Relaxed structures from a DFT study of Zr on Si's site next to interstitial O in SiO2 (P3221)

They can include metastable forms and reference structures, such as a clean host or a free molecule. Learned potentials proposed many of the starting structures, and made any amorphous part.

A periodic cell (O97Si47Zr), relaxed in HSE06:
145
Lattice="-12.4556 4.3147 0 -2.4911 -12.9442 0 7.4733 4.3147 10.9336" pbc="T T T"
Si -8.668 -6.373 0.011
Si -3.717 -6.33 0.001
Si -13.717 -6.152 0.105
Si -8.556 2.241 0.074
O -12.202 -6.037 0.645
O -4.671 -10.347 0.671
O -7.263 -6.086 0.742
O -2.3 -6.092 0.728
O -9.76 -1.823 0.652
O -4.771 -1.824 0.719
O -7.098 2.332 0.731
O -12.25 2.423 0.8
O -9.751 -6.812 1.122
O -4.78 -6.845 1.104
O -2.29 -2.585 1.063
O -12.264 -2.513 1.077
O -7.268 -2.546 1.076
O -4.598 1.688 1.123
O -9.678 1.779 1.142
O -2.193 -10.901 1.344
Si -6.185 -6.565 1.841
Si -1.213 -6.563 1.822
Si -11.187 -6.54 1.797
Si -8.69 -2.262 1.773
Si -3.675 -2.264 1.817
Si -6.028 1.892 1.83
Si -3.698 -10.764 1.887
Si -11.105 2.006 1.851
O -11.703 -7.891 2.503
O -9.18 -3.614 2.495
O -6.524 0.539 2.546
O -1.691 0.781 2.502
O -6.679 -7.923 2.557
O -1.715 -7.913 2.55
O -4.16 -3.59 2.593
O -11.515 0.616 2.553
O -11.087 -5.376 2.911
O -6.02 -5.405 2.948
O -1.017 -5.419 2.944
O -8.556 -1.091 2.875
O -3.492 -1.076 2.896
O -5.927 3.053 2.931
O -3.687 -9.629 3.031
O 1.453 -1.131 2.952
Si -7.617 -8.692 3.62
Si -10.103 -4.314 3.61
Si -0.051 -4.338 3.649
Si -7.601 -0.024 3.609
Si -2.582 0.038 3.618
Si -10.093 4.322 3.639
Si -2.64 -8.592 3.687
Si -5.112 -4.298 3.681
O -8.744 -7.687 4.202
O -8.511 1.151 4.234
O -0.964 -3.18 4.293
O -3.54 -7.484 4.424
O -10.978 -3.219 4.394
O -6.074 -3.214 4.39
O -3.53 1.105 4.372
O 1.416 1.082 4.375
O -9.15 -5.089 4.654
O -1.571 -0.643 4.673
O -9.129 3.644 4.745
O -1.683 -9.331 4.753
O -4.196 -4.988 4.817
O 0.844 -5.023 4.803
O -6.782 -0.711 4.807
O -4.199 3.638 4.796
Si -8.745 -6.501 5.291
Si -1.097 -2.004 5.388
Si -8.65 2.255 5.407
Si 1.341 -6.38 5.512
Si -3.688 -6.333 5.532
Si -6.168 -2.028 5.482
Si -3.696 2.264 5.487
Si 1.29 2.254 5.473
O -7.209 -6.396 5.782
O -4.703 -1.664 6.046
O 0.304 -1.768 6.14
O -7.226 2.486 6.122
O -2.27 -6.077 6.239
O -9.688 -1.811 6.227
O 2.719 2.513 6.177
O -2.279 2.553 6.198
O 2.752 -2.559 6.528
O -2.192 -2.431 6.477
O -7.23 6.092 6.523
O 0.247 -6.838 6.604
O -4.758 1.778 6.602
O 0.217 1.815 6.593
O -4.766 -6.82 6.656
O -7.153 -2.485 6.685
Si -6.323 -6.842 7.035
Si -3.639 -2.219 7.134
Si -1.172 -6.568 7.316
Si 1.348 -2.262 7.267
Si -8.61 -2.249 7.35
Si -6.207 2.002 7.273
Si -1.203 2.079 7.305
Si 3.817 2.055 7.267
O -4.159 -3.633 7.671
O -4.333 4.76 7.739
O -6.706 0.626 7.946
O -1.655 -7.94 8.002
O -9.05 -3.653 8
O 0.835 -3.605 7.999
O -1.695 0.71 7.995
O 3.355 0.7 8.002
O -6.654 -5.58 8.085
O -1.028 -5.412 8.426
O -3.524 -1.154 8.351
O 1.5 -1.103 8.379
O -1.058 3.233 8.422
O 3.996 3.213 8.372
O 3.92 -5.435 8.504
O -6.15 3.104 8.453
Si -5.148 4.221 9.044
Si 2.462 -8.664 9.105
Zr -5.225 -4.344 9.138
Si -0.083 -4.314 9.125
Si -2.621 -0.038 9.083
Si 2.388 0.026 9.104
Si -7.638 0.062 9.138
Si -0.111 4.333 9.125
O -3.552 6.754 9.278
O 3.866 -3.099 9.74
O 1.549 -7.54 9.805
O -3.594 1.019 9.811
O 1.424 1.137 9.76
O -6.016 5.353 9.786
O -1.025 5.456 9.82
O -1.02 -3.23 9.852
O -6.329 -2.971 9.911
O -4.145 3.562 10.116
O 0.841 -5.04 10.23
O -1.671 -0.718 10.195
O 0.82 3.637 10.245
O 5.871 3.557 10.216
O 3.272 -0.623 10.287
O -6.722 -0.451 10.369
O -3.926 -4.924 10.454
Si 1.387 -6.388 10.918
Si -3.71 2.215 10.885
Si 6.309 2.177 10.928
Si 1.291 2.254 10.919

A periodic cell (O97Si47Zr, charge -1, net moment 1 μB), relaxed in HSE06:
145
Lattice="-12.4556 4.3147 0 -2.4911 -12.9442 0 7.4733 4.3147 10.9336" pbc="T T T"
Si -8.678 -6.384 0.009
Si -13.724 -6.209 0.11
Si -8.583 2.236 0.078
O -4.687 -10.356 0.673
O -7.277 -6.094 0.745
O -2.314 -6.112 0.729
O -12.222 -6.043 0.685
O -9.769 -1.815 0.689
O -4.734 -1.849 0.713
O -7.122 2.401 0.739
O -12.184 2.485 0.697
O -4.798 -6.852 1.092
O -9.761 -6.842 1.106
O -12.271 -2.5 1.086
O -7.259 -2.503 1.073
O -2.229 -2.511 1.128
O -4.625 1.716 1.131
O -9.66 1.731 1.185
O -2.211 -10.91 1.364
Si -11.181 -6.551 1.807
Si -6.195 -6.563 1.846
Si -1.226 -6.573 1.823
Si -8.68 -2.256 1.791
Si -3.652 -2.253 1.839
Si -6.059 1.937 1.831
Si -11.109 2.023 1.813
Si -3.716 -10.763 1.895
O -11.693 -7.899 2.523
O -9.135 -3.62 2.511
O -6.555 0.569 2.521
O -11.617 0.658 2.503
O -1.725 0.793 2.525
O -6.686 -7.912 2.573
O -1.717 -7.925 2.553
O -4.132 -3.588 2.597
O -11.026 -5.394 2.923
O -6.012 -5.38 2.922
O -1.061 -5.419 2.939
O -8.55 -1.093 2.902
O -3.527 -1.063 2.923
O 1.442 -1.125 2.931
O -5.943 3.077 2.947
O -3.707 -9.619 3.029
Si -7.622 -8.676 3.65
Si -10.035 -4.345 3.639
Si -0.091 -4.335 3.627
Si -7.59 -0.013 3.612
Si -2.6 0.038 3.646
Si -10.101 4.313 3.639
Si -2.659 -8.585 3.691
Si -5.102 -4.293 3.683
O -8.748 -7.681 4.23
O -0.997 -3.21 4.335
O -8.498 1.148 4.262
O -3.548 -7.472 4.417
O -10.931 -3.25 4.41
O -6.065 -3.195 4.371
O -3.537 1.08 4.437
O 1.404 1.074 4.372
O -9.073 -5.101 4.679
O 0.856 -5.039 4.726
O -1.569 -0.662 4.668
O -1.701 -9.34 4.751
O -4.189 -4.978 4.811
O -6.73 -0.69 4.785
O -9.153 3.628 4.755
O -4.19 3.609 4.781
Si -8.652 -6.514 5.357
Si -1.114 -2.015 5.409
Si -8.647 2.256 5.428
Si 1.343 -6.375 5.481
Si -6.168 -2.024 5.478
Si 1.283 2.249 5.468
Si -3.704 2.271 5.523
Si -3.735 -6.338 5.551
O -7.142 -6.516 5.839
O 0.302 -1.778 6.137
O -4.711 -1.686 6.074
O -2.281 -6.073 6.213
O -9.706 -1.747 6.209
O -7.238 2.503 6.163
O 2.712 2.509 6.167
O -2.282 2.551 6.229
O 2.749 -2.567 6.54
O -2.198 -2.407 6.517
O -7.23 6.114 6.537
O 0.234 -6.814 6.566
O -4.769 1.799 6.642
O 0.214 1.802 6.589
O -4.781 -6.808 6.658
O -7.195 -2.449 6.651
Si -3.651 -2.214 7.181
Si -6.306 -6.696 7.299
Si -1.188 -6.558 7.286
Si 1.342 -2.27 7.267
Si -8.643 -2.234 7.328
Si -6.218 2.008 7.316
Si -1.195 2.077 7.32
Si 3.816 2.056 7.258
O -4.487 4.785 7.71
O -6.802 -5.18 7.817
O -4.14 -3.61 7.757
O -6.717 0.607 7.945
O -1.65 -7.935 7.982
O 3.298 -7.931 7.957
O 0.831 -3.616 7.991
O -1.676 0.709 8.018
O 3.338 0.697 7.987
O -1.032 -5.415 8.41
O -3.544 -1.107 8.358
O 1.49 -1.112 8.379
O -1.021 3.218 8.442
O 3.952 3.205 8.382
O 3.902 -5.447 8.507
O -6.178 3.06 8.537
Si -5.174 4.232 9.048
O -3.24 6.469 8.977
Si 2.424 -8.659 9.09
Zr -5.332 -4.453 9.057
Si -0.093 -4.321 9.115
Si -7.635 0.031 9.143
Si -2.623 -0.021 9.101
Si 2.39 0.014 9.097
Si -0.07 4.326 9.126
O 1.51 -7.553 9.825
O -1.019 -3.225 9.836
O 3.865 -3.135 9.751
O -3.58 1.046 9.828
O 1.427 1.107 9.782
O -6.051 5.34 9.834
O -0.971 5.406 9.879
O -6.357 -3.045 9.953
O -4.149 3.584 10.127
O 0.834 -5.04 10.222
O -1.682 -0.719 10.209
O 0.904 3.628 10.208
O 5.851 3.569 10.19
O 3.283 -0.646 10.265
O -6.718 -0.502 10.361
O -4.026 -4.97 10.45
Si 1.367 -6.388 10.923
Si 3.749 -2.037 10.929
Si -3.714 2.244 10.899
Si 1.321 2.249 10.918
Si 6.32 2.209 10.92

A periodic cell (O97Si47Zr, charge -2), relaxed in HSE06:
145
Lattice="-12.4556 4.3147 0 -2.4911 -12.9442 0 7.4733 4.3147 10.9336" pbc="T T T"
Si -8.64 -6.397 0.002
Si -11.199 -2.127 0.034
Si -13.655 -6.303 0.065
Si -8.595 2.354 0.117
O -4.804 -1.43 0.483
O -4.759 -10.408 0.686
O -7.234 -6.166 0.745
O -2.266 -6.135 0.675
O -12.259 2.457 0.689
O -12.237 -6.006 0.759
O -9.826 -1.782 0.784
O -7.25 -2.309 0.947
O -7.193 2.621 0.873
O -4.74 -6.89 1.045
O -2.364 -2.336 1.029
O -9.75 -6.842 1.078
O -12.261 -2.731 1.093
O -4.72 1.744 1.068
O -2.273 -11.05 1.195
O -9.707 1.919 1.215
Si -3.831 -2.013 1.616
Si -6.118 -6.6 1.828
Si -1.192 -6.615 1.788
Si -11.14 -6.525 1.82
Si -8.623 -2.205 1.761
Si -11.172 2.115 1.823
Si -3.728 -10.826 1.854
Si -6.093 2.022 1.863
O -4.49 -3.371 2.15
O -11.653 -7.874 2.527
O -1.731 -7.925 2.543
O -8.997 -3.613 2.474
O -6.593 0.653 2.547
O -6.577 -7.951 2.575
O 0.859 -3.552 2.577
O -1.715 0.762 2.582
O -0.937 -5.42 2.84
O -3.664 -0.973 2.85
O -10.939 -5.357 2.904
O -5.915 -5.423 2.902
O -8.508 -1.095 2.932
O 1.334 -0.987 2.893
O -3.656 -9.655 2.958
O -5.857 3.102 3.027
Si -4.925 -4.254 3.421
Si -9.959 -4.28 3.594
Si -0.086 -4.309 3.632
Si -2.699 0.042 3.645
Si -10.101 4.344 3.613
Si -7.539 -8.623 3.688
Si -2.678 -8.586 3.669
Si -7.524 -0.053 3.656
O -3.536 -4.858 3.988
O -8.604 -7.553 4.228
O -10.889 -3.152 4.28
O -3.561 -7.457 4.373
O -5.773 -3.328 4.433
O -1.053 -3.243 4.359
O -8.427 1.037 4.425
O -3.611 1.139 4.399
O 1.461 1.119 4.375
O -9.148 3.559 4.649
O -1.741 -9.332 4.745
O -9.074 -5.004 4.711
O 0.864 -4.987 4.741
O -6.576 -0.823 4.704
O -1.808 -0.761 4.727
O -4.137 3.694 4.87
Si -3.433 -6.019 5.139
Si -8.652 -6.416 5.407
Si 1.395 -6.343 5.424
Si -6.078 -2.148 5.477
Si -1.254 -2.084 5.462
Si -8.67 2.253 5.454
Si -3.732 2.284 5.544
Si 1.243 2.272 5.481
O -1.996 -5.995 5.892
O -4.677 -5.714 6.038
O -7.274 -6.311 6.123
O -9.631 -1.726 6.111
O 0.161 -1.759 6.167
O -2.309 2.471 6.246
O -7.303 2.574 6.238
O 2.629 2.584 6.223
O -4.733 -1.778 6.277
O -7.356 6.094 6.417
O -7.2 -2.587 6.549
O 2.658 -2.474 6.527
O 0.161 1.733 6.53
O 0.368 -6.824 6.561
O -2.282 -2.57 6.609
O -4.837 1.821 6.626
Si -1.127 -6.551 7.149
Si -8.625 -2.3 7.234
Si 3.761 2.052 7.238
Zr -5.71 -6.834 7.348
Si 1.257 -2.197 7.27
Si -6.268 2.004 7.34
Si -1.218 1.978 7.333
Si -3.68 -2.303 7.377
O -1.565 5.153 7.694
O -9.188 -3.672 7.845
O -1.618 -7.883 7.855
O -6.744 0.549 7.866
O -1.692 0.541 7.913
O 3.305 0.668 7.934
O 0.836 -3.568 7.996
O -4.392 4.579 7.966
O -4.174 -3.631 8.115
O -1.045 -5.361 8.261
O 3.934 -5.544 8.444
O 1.391 -1.036 8.379
O 3.96 3.154 8.395
O -3.534 -1.17 8.514
O -6.267 2.954 8.643
O -1.022 2.957 8.559
O -5.929 -5.511 8.793
Si -0.421 4.519 8.783
Si 2.415 -8.664 9.031
Si -0.122 -4.322 9.054
Si -7.619 -0.056 9.079
Si -2.568 -0.04 9.125
Si 2.359 0.052 9.087
Si -5.27 4.128 9.18
Si -5.045 -4.3 9.307
O 3.914 -3.227 9.74
O 1.523 -7.553 9.777
O -1.037 -3.231 9.811
O -3.479 1.098 9.804
O 1.489 1.204 9.773
O -6.151 5.32 9.847
O -6.023 -3.167 9.93
O 0.735 3.805 9.938
O -0.989 5.503 10.006
O 5.922 3.617 10.09
O 0.8 -5.064 10.155
O -6.673 -0.651 10.243
O -1.605 -0.694 10.244
O 3.278 -0.711 10.182
O -4.02 -4.827 10.443
O -4.353 3.537 10.382
Si 1.237 2.53 10.701
Si 1.313 -6.406 10.881
Si 3.793 -2.072 10.869
Si 6.263 2.247 10.868

A periodic cell (O97Si47Zr), relaxed in DD-r2SCAN (41.7% exact exchange):
145
Lattice="-12.2604 4.2471 0 -2.4521 -12.7414 0 7.3562 4.2471 10.7833" pbc="T T T"
Si -8.532 -6.259 0.011
Si -3.652 -6.21 0.013
Si -1.135 -2.084 0.007
Si -13.502 -6.038 0.107
Si -8.412 2.238 0.079
O -4.564 -10.185 0.642
O -11.985 -5.955 0.605
O -9.562 -1.8 0.619
O -7.111 -6.004 0.691
O -2.225 -5.988 0.693
O -4.653 -1.778 0.673
O -6.946 2.322 0.688
O -12.019 2.392 0.779
O -9.567 -6.713 1.144
O -4.664 -6.744 1.136
O -2.216 -2.55 1.092
O -12.031 -2.476 1.11
O -7.107 -2.505 1.118
O -9.482 1.747 1.169
O -4.493 1.659 1.151
O -2.128 -10.741 1.356
Si -11.013 -6.468 1.774
Si -6.088 -6.494 1.818
Si -1.188 -6.482 1.807
Si -8.545 -2.257 1.764
Si -3.615 -2.25 1.796
Si -5.935 1.839 1.81
Si -10.916 1.946 1.843
Si -3.633 -10.627 1.865
O -11.547 -7.814 2.446
O -9.06 -3.614 2.426
O -1.686 0.717 2.432
O -6.609 -7.851 2.484
O -1.719 -7.83 2.487
O -4.141 -3.578 2.51
O -6.474 0.487 2.465
O -11.354 0.553 2.492
O -5.973 -5.365 2.945
O -10.953 -5.334 2.905
O -8.458 -1.129 2.898
O -3.467 -1.106 2.907
O -5.871 2.951 2.948
O -3.651 -9.53 3.029
O -1.033 -5.374 2.954
O 1.413 -1.167 2.973
Si -7.534 -8.567 3.577
Si -2.63 -8.464 3.643
Si -9.982 -4.253 3.562
Si -0.079 -4.272 3.609
Si -5.073 -4.237 3.628
Si -7.514 -0.03 3.569
Si -2.568 0.033 3.574
Si -9.959 4.246 3.608
O -8.641 -7.539 4.119
O -0.973 -3.087 4.198
O -8.403 1.159 4.165
O -3.524 -7.338 4.333
O -10.837 -3.123 4.291
O -6.012 -3.131 4.303
O -3.502 1.125 4.279
O 1.364 1.093 4.3
O -9.048 -4.979 4.638
O -1.679 -9.147 4.733
O -1.569 -0.589 4.657
O -8.999 3.621 4.73
O -4.153 -4.875 4.773
O 0.8 -4.901 4.79
O -6.679 -0.656 4.776
O -4.16 3.616 4.767
Si -8.609 -6.388 5.226
Si -1.062 -1.949 5.319
Si 1.328 -6.26 5.44
Si -6.058 -1.974 5.412
Si -8.498 2.236 5.35
Si -3.627 2.248 5.416
Si 1.28 2.239 5.412
Si -3.627 -6.213 5.455
O -7.071 -6.302 5.67
O -4.584 -1.647 5.935
O 0.354 -1.742 6.023
O -7.062 2.448 6.017
O -2.197 -5.988 6.118
O -9.496 -1.781 6.108
O -2.199 2.52 6.08
O 2.722 2.475 6.066
O -2.104 -2.395 6.436
O 0.283 -6.746 6.55
O 2.76 -2.52 6.495
O -7.075 5.978 6.479
O -4.668 -6.708 6.593
O -7 -2.44 6.631
O -4.636 1.743 6.554
O 0.257 1.791 6.558
Si -6.221 -6.753 6.929
Si -3.562 -2.21 7.04
Si -1.147 -6.497 7.216
Si 1.338 -2.251 7.179
Si -6.089 1.952 7.186
Si -1.179 2.029 7.214
Si 3.768 1.996 7.179
Si -8.464 -2.225 7.255
O -4.095 -3.62 7.535
O -4.275 4.656 7.62
O -6.613 0.585 7.825
O -1.66 -7.866 7.857
O -8.93 -3.621 7.869
O 0.797 -3.595 7.86
O 3.269 0.647 7.869
O -1.699 0.66 7.852
O -6.584 -5.52 7.976
O -1.038 -5.379 8.35
O -3.5 -1.179 8.274
O 1.437 -1.127 8.314
O 3.915 3.122 8.304
O 3.83 -5.368 8.416
O -6.062 3.026 8.375
O -1.084 3.149 8.354
Si -5.085 4.164 8.931
Si 2.401 -8.525 8.991
Zr -5.18 -4.269 9.003
Si -0.116 -4.254 9.004
Si -2.614 -0.039 8.963
Si 2.313 0.022 8.992
Si -7.544 0.067 9.022
Si -0.144 4.266 9.007
O -3.529 6.627 9.155
O 1.493 -7.387 9.646
O 3.779 -3.015 9.586
O -3.571 1.042 9.646
O 1.367 1.153 9.608
O -5.951 5.307 9.628
O -1.046 -3.147 9.675
O -6.277 -2.884 9.743
O -1.025 5.422 9.658
O -4.097 3.553 10.028
O 0.797 -4.922 10.137
O -1.677 -0.668 10.096
O 5.765 3.544 10.12
O 0.773 3.618 10.147
O 3.189 -0.578 10.19
O -3.9 -4.803 10.347
O -6.642 -0.405 10.265
Si -3.641 2.202 10.747
Si 1.367 -6.268 10.779
Si 1.276 2.242 10.78

A periodic cell (O97Si47Zr, charge -1, net moment 1 μB), relaxed in DD-r2SCAN (41.7% exact exchange):
145
Lattice="-12.2604 4.2471 0 -2.4521 -12.7414 0 7.3562 4.2471 10.7833" pbc="T T T"
Si -6.008 -10.512 0
Si -8.534 -6.265 0.005
Si -3.652 -6.228 0.001
Si -13.499 -6.083 0.113
Si -8.429 2.242 0.077
O -4.575 -10.2 0.639
O -11.995 -5.944 0.649
O -9.568 -1.791 0.64
O -11.948 2.47 0.648
O -7.114 -6.008 0.685
O -2.229 -6.005 0.684
O -4.606 -1.809 0.663
O -6.966 2.397 0.703
O -9.567 -6.735 1.129
O -4.672 -6.746 1.123
O -12.033 -2.467 1.116
O -7.092 -2.461 1.102
O -2.144 -2.477 1.15
O -9.466 1.704 1.19
O -4.515 1.695 1.166
O -2.139 -10.741 1.375
Si -10.997 -6.47 1.786
Si -6.089 -6.486 1.818
Si -1.197 -6.489 1.803
Si -8.529 -2.247 1.766
Si -3.579 -2.24 1.812
Si -5.961 1.892 1.816
Si -10.922 1.976 1.78
Si -3.645 -10.623 1.871
O -9.007 -3.616 2.432
O -6.496 0.524 2.444
O -11.463 0.612 2.415
O -11.532 -7.814 2.461
O -6.611 -7.834 2.495
O -1.724 -7.833 2.491
O -4.098 -3.575 2.514
O -1.705 0.73 2.459
O -1.067 -5.369 2.94
O -10.88 -5.347 2.925
O -5.959 -5.334 2.916
O -8.446 -1.124 2.906
O -3.489 -1.09 2.924
O 1.399 -1.149 2.927
O -3.673 -9.514 3.022
O -5.888 2.984 2.967
Si -7.532 -8.542 3.604
Si -2.651 -8.452 3.646
Si -9.901 -4.274 3.588
Si -0.114 -4.256 3.571
Si -5.056 -4.226 3.626
Si -7.502 -0.017 3.566
Si -2.581 0.036 3.601
Si -9.969 4.243 3.596
O -8.633 -7.518 4.149
O -1.007 -3.109 4.228
O -8.396 1.158 4.18
O -3.535 -7.324 4.329
O -10.777 -3.142 4.299
O -5.997 -3.106 4.277
O -3.509 1.107 4.334
O 1.352 1.089 4.287
O -1.699 -9.154 4.727
O -8.951 -4.975 4.659
O 0.827 -4.898 4.695
O -1.575 -0.606 4.665
O -9.031 3.605 4.729
O -4.146 -4.859 4.769
O -6.637 -0.635 4.752
O -4.144 3.594 4.75
Si -8.504 -6.386 5.288
Si -1.088 -1.965 5.343
Si 1.34 -6.238 5.399
Si -6.059 -1.968 5.405
Si -8.5 2.237 5.36
Si 1.274 2.235 5.4
Si -3.633 2.259 5.448
Si -3.673 -6.212 5.476
O -6.992 -6.409 5.724
O 0.339 -1.757 6.025
O -4.593 -1.66 5.961
O -7.077 2.463 6.047
O 2.717 2.472 6.046
O -2.21 -5.978 6.094
O -9.505 -1.703 6.086
O -2.2 2.517 6.109
O 0.275 -6.7 6.5
O 2.752 -2.529 6.495
O -2.123 -2.394 6.47
O 0.259 1.776 6.548
O -7.069 6.015 6.488
O -4.679 -6.682 6.605
O -7.039 -2.41 6.596
O -4.647 1.767 6.587
Si -3.585 -2.214 7.086
Si -6.213 -6.617 7.191
Si -1.156 -6.481 7.18
Si 1.332 -2.26 7.176
Si -8.495 -2.206 7.23
Si -6.103 1.961 7.218
Si -1.166 2.028 7.226
Si 3.77 2.003 7.162
O -4.109 -3.602 7.612
O -4.424 4.674 7.582
O -1.639 -7.861 7.823
O 3.21 -7.821 7.82
O -6.765 -5.179 7.78
O -6.621 0.571 7.819
O 3.263 0.645 7.844
O 0.798 -3.606 7.853
O -1.678 0.662 7.872
O -1.037 -5.382 8.335
O -3.511 -1.142 8.281
O 1.437 -1.133 8.307
O 3.865 3.12 8.304
O 3.821 -5.378 8.418
O -6.099 2.992 8.442
O -1.034 3.137 8.371
Zr -5.305 -4.392 8.931
Si -5.114 4.172 8.927
O -3.17 6.289 8.9
Si 2.352 -8.513 8.969
Si -0.121 -4.259 8.995
Si -7.536 0.04 9.023
Si -2.612 -0.025 8.976
Si 2.326 0.013 8.975
Si -0.084 4.262 8.997
O 3.781 -3.047 9.591
O 1.382 1.129 9.616
O 1.442 -7.395 9.661
O -1.042 -3.139 9.657
O -3.559 1.062 9.657
O -5.978 5.305 9.661
O -0.947 5.384 9.705
O -6.291 -2.945 9.785
O -4.11 3.565 10.028
O 0.793 -4.916 10.133
O -1.68 -0.666 10.107
O 0.876 3.615 10.104
O 5.73 3.564 10.092
O 3.208 -0.596 10.162
O -3.994 -4.843 10.338
O -6.632 -0.445 10.256
Si -3.646 2.225 10.753
Si 1.319 2.239 10.77
Si 6.232 2.205 10.77

A periodic cell (O97Si47Zr, charge -2), relaxed in DD-r2SCAN (41.7% exact exchange):
145
Lattice="-12.2604 4.2471 0 -2.4521 -12.7414 0 7.3562 4.2471 10.7833" pbc="T T T"
Si -8.507 -6.275 0.014
Si -13.456 -6.196 0.096
Si -11.038 -2.075 0.055
Si -8.486 2.298 0.09
O -4.718 -1.39 0.471
O -4.655 -10.238 0.675
O -7.088 -6.075 0.71
O -2.212 -6.04 0.667
O -12.017 -5.938 0.731
O -12.044 2.411 0.663
O -9.664 -1.749 0.78
O -7.053 2.493 0.772
O -7.122 -2.283 0.975
O -9.561 -6.751 1.114
O -4.64 -6.807 1.087
O -12.058 -2.72 1.114
O -2.316 -2.316 1.059
O -4.605 1.69 1.111
O -9.532 1.813 1.215
O -2.216 -10.875 1.257
Si -3.79 -2.017 1.602
Si -1.187 -6.561 1.788
Si -10.966 -6.47 1.812
Si -6.033 -6.538 1.823
Si -8.497 -2.21 1.762
Si -6.012 1.929 1.828
Si -10.995 2.019 1.799
Si -3.682 -10.684 1.866
O -4.474 -3.374 2.066
O -8.892 -3.625 2.418
O -6.537 -7.88 2.524
O -1.774 -7.864 2.49
O -11.494 -7.821 2.471
O 0.8 -3.577 2.501
O -6.527 0.57 2.488
O -1.738 0.691 2.523
O -5.854 -5.393 2.917
O -0.948 -5.423 2.884
O -10.806 -5.338 2.925
O 1.31 -1.061 2.9
O -3.65 -1.04 2.872
O -3.656 -9.563 3.008
O -8.401 -1.155 2.967
O -5.851 3.002 2.996
Si -4.88 -4.202 3.369
Si -7.489 -8.531 3.642
Si -0.107 -4.278 3.608
Si -9.83 -4.247 3.565
Si -7.438 -0.075 3.633
Si -2.694 0.002 3.614
Si -9.975 4.25 3.578
Si -2.688 -8.465 3.662
O -3.49 -4.76 3.938
O -8.546 -7.461 4.167
O -10.731 -3.098 4.221
O -3.547 -7.312 4.333
O -5.718 -3.251 4.345
O -1.053 -3.194 4.303
O -8.33 1.048 4.34
O -3.6 1.105 4.332
O 1.386 1.119 4.268
O -1.729 -9.157 4.736
O -8.942 -4.931 4.689
O 0.862 -4.888 4.721
O -6.495 -0.779 4.714
O -1.794 -0.744 4.709
O -9.036 3.541 4.662
O -4.13 3.61 4.823
Si -3.35 -5.891 5.096
Si -8.489 -6.339 5.337
Si 1.41 -6.237 5.37
Si -5.962 -2.11 5.426
Si -1.214 -2.055 5.415
Si -8.517 2.228 5.402
Si 1.249 2.238 5.406
Si -3.668 2.227 5.483
O -1.896 -5.931 5.791
O -7.052 -6.281 5.909
O -9.408 -1.711 6.005
O -4.508 -5.518 6.061
O 0.217 -1.744 6.061
O -2.223 2.393 6.116
O -7.124 2.515 6.123
O 2.675 2.495 6.068
O -4.592 -1.774 6.164
O -7.133 5.999 6.446
O 0.431 -6.715 6.532
O -7.024 -2.566 6.534
O 2.678 -2.444 6.516
O 0.23 1.695 6.499
O -2.186 -2.544 6.594
O -4.705 1.759 6.609
Si -1.074 -6.481 7.067
Zr -5.583 -6.754 7.228
Si -8.464 -2.294 7.16
Si 1.257 -2.186 7.196
Si -1.175 1.915 7.236
Si 3.733 1.991 7.157
Si -3.6 -2.286 7.309
Si -6.149 1.945 7.261
O -1.498 4.961 7.421
O -1.562 -7.813 7.747
O -9.062 -3.656 7.723
O -6.659 0.51 7.768
O -1.666 0.491 7.796
O 3.244 0.619 7.82
O 0.809 -3.554 7.882
O -4.319 4.492 7.883
O -4.121 -3.581 8.049
O -1.055 -5.316 8.19
O 1.339 -1.048 8.315
O 3.849 3.086 8.317
O 3.849 -5.495 8.378
O -3.507 -1.156 8.436
O -1.019 2.866 8.477
O -6.189 2.891 8.55
Si -0.436 4.427 8.626
O -5.869 -5.448 8.677
Si 2.335 -8.52 8.919
Si -0.155 -4.253 8.95
Si -7.533 -0.059 8.983
Si -2.552 -0.023 9.016
Si 2.294 0.057 8.983
Si -5.219 4.073 9.077
Si -5.023 -4.233 9.204
O 1.464 -7.38 9.612
O -1.064 -3.133 9.643
O 3.812 -3.149 9.598
O -3.45 1.137 9.641
O 1.441 1.239 9.607
O -6.1 5.274 9.685
O -1.092 5.486 9.722
O -6.004 -3.103 9.792
O 0.65 3.806 9.879
O 5.78 3.601 10.006
O 0.736 -4.941 10.092
O 3.19 -0.669 10.102
O -6.605 -0.61 10.165
O -1.618 -0.637 10.164
O -4.338 3.515 10.306
O -4.034 -4.737 10.37
Si 1.199 2.522 10.573
Si 3.725 -2.029 10.746
Si 6.155 2.229 10.733
Si 1.292 -6.284 10.755
